Simulation summary

[DFT (r2SCAN)] Ta3B8 [#65]: net magnetic moment = 0.00 μB/atom